First-principles data

Compound	Space group	System	Functional	Remark	Substitution energy [eV]
orthorhombic La2Rh4ZnGe3	No. 21	substitutional As on the Ge site (4-fold site), sublattice concentration 1/9	SevenNet-l3i5 (machine-learned potential)	-	-0.17
hexagonal CaAg6Ga4	No. 187	substitutional Sn on the Ga site (9-fold site), sublattice concentration 1/12	PBEsol	-	0.35
Ti2NbAl9	C2/m	Ga substituting for Al (site 2 of 5), 1 in 27	SCAN	doubtful: it includes the strain energy of another functional's geometry	-0.11
monoclinic Ga2Al4As5Sb	No. 8	substitutional Si on the As site (site 2 of 5), sublattice concentration 1/15	PBEsol	-	1.64
trigonal TaCrGaC	No. 164	substitutional Si on the C site (next to 6 Cr), sublattice concentration 1/8	PET-OMat-S (machine-learned potential)	-	1.80
triclinic Sr3Zn3Ga	No. 2	substitutional Al on the Zn site (next to 2 Zn), sublattice concentration 1/12	r2SCAN	-	0.03
trigonal Sr3Mn2FeO9	No. 156	substitutional Rb on the Sr site (site 2 of 3), sublattice concentration 1/9	r2SCAN	-	5.32
Ru2B3	P63/mmc	Br substituting for B (6-fold site), 1 in 24	PET-MAD-S 1.6 (machine-learned potential)	-	6.35
rhombohedral NiSnSb	No. 166	substitutional Bi on the Sb site, sublattice concentration 1/8	LDA	doubtful: it includes the strain energy of another functional's geometry	0.25
rhombohedral Ti4VAl2C3	No. 160	substitutional N on the C site (site 2 of 3), sublattice concentration 1/12	PET-OMat-S (machine-learned potential)	-	-2.00
monoclinic Al7PAs6	No. 8	substitutional Sb on the P site, sublattice concentration 1/5	PET-OMat-S (machine-learned potential)	-	1.14
monoclinic Hf6O	No. 12	substitutional P on the O site, sublattice concentration 1/4	MACE-MPA-0 (machine-learned potential)	-	4.52
triclinic CsBi2Br7	No. 2	substitutional Sn on the Bi site (site 2 of 2), sublattice concentration 1/8	PBEsol	-	0.52
rhombohedral SrMo6Se8	No. 148	substitutional P on the Se site (3-fold site), sublattice concentration 1/16	optPBE-vdW	doubtful: it includes the strain energy of another functional's geometry	0.98
Sr2AuAg3Al4	C222	In substituting for Al (site 2 of 3), 1 in 12	r2SCAN+SOC	-	-0.16
D0c Pt3Al	-	substitutional Cu on the Al site, sublattice concentration 1/8	MACE-MPA-0 (machine-learned potential)	-	2.63
Ba2SrTaO6	P21/c	Na substituting for Sr, 1 in 4	LDA	doubtful: it includes the strain energy of another functional's geometry	4.54
triclinic niobium trisulphide	-	substitutional vanadium on the Nb site (site 1 of 2), sublattice concentration 1/8	HSE06	doubtful: it includes the strain energy of another functional's geometry	0.81
cubic V3Mo	No. 225	substitutional W on the Mo site, sublattice concentration 1/8	PBEsol	-	0.08
monoclinic RuIr2Cu2Al4	No. 5	substitutional Mn on the Ru site, sublattice concentration 1/4	LDA	doubtful: it includes the strain energy of another functional's geometry	-0.57
tetragonal Ba2Nb5O9	No. 123	substitutional Au on the Nb site (5-fold site), sublattice concentration 1/10	LDA	doubtful: it includes the strain energy of another functional's geometry	4.91
Hf2VPd2Ni2As4	Pm	Zn substituting for Pd (10-fold site), 1 in 6	vdW-DF2	doubtful: it includes the strain energy of another functional's geometry	1.09
ε-indium(II) selenide	-	substitutional Cd on the Se site (site 1 of 2), sublattice concentration 1/16	optB88-vdW	doubtful: it includes the strain energy of another functional's geometry	2.08
tetragonal Zn4S2SeTe	No. 115	substitutional O on the S site, sublattice concentration 1/8	vdW-DF2	doubtful: it includes the strain energy of another functional's geometry	-0.51
CsCl-type MnPd	-	substitutional Cr on the Mn site, sublattice concentration 1/16	HSE06	-	0.75
trigonal TiTaN	No. 156	substitutional C on the N site, sublattice concentration 1/9	r2SCAN	-	1.40
B2 TiRu	No. 221	substitutional Sr on the Ti site, sublattice concentration 1/16	PBEsol	-	4.78
TlSn2Br5	Fmmm	In substituting for Sn, 1 in 8	AM05	doubtful: it includes the strain energy of another functional's geometry	0.73
cubic ZrNi4In	No. 216	substitutional Au on the Ni site, sublattice concentration 1/16	vdW-DF-C09	doubtful: it includes the strain energy of another functional's geometry	0.55
Ca2Au3Bi	P6/mmm	Zr substituting for Ca (next to 12 Au and 2 Ca), 1 in 12	PBEsol	doubtful	0.57
orthorhombic Ga3AlN2P2	No. 38	substitutional Hg on the Al site, sublattice concentration 1/4	PBEsol	doubtful	2.78
Sc2AsSb	P63/mmc	Sn substituting for Sb, 1 in 8	PBEsol	-	1.07